O_i point defect near the interface of a-ZrO$_2$ on a-Al$_2$O$_3$, on the a-Al$_2$O$_3$ side, 5.1 Å from interface 2, bonds: 2 O at charge +2, 3 Al at charge -2 by HSE06 hybrid DFT (remark: one site in one model; a metastable level; the defect moves or rebonds away from this site; its depth differs with its charge; this method missed its lab check; includes rebonding) => ε$_{vert}$(+1→0) − E$_{VBM}$(a-ZrO$_2$) 3.25 eV, relaxation energy after the vertical transition from charge +1 to 0 2.25 eV, ΔQ = (Σ m$_i$ ΔR_i²)^½ between charge states +1 and 0 14.1 amu^½ Å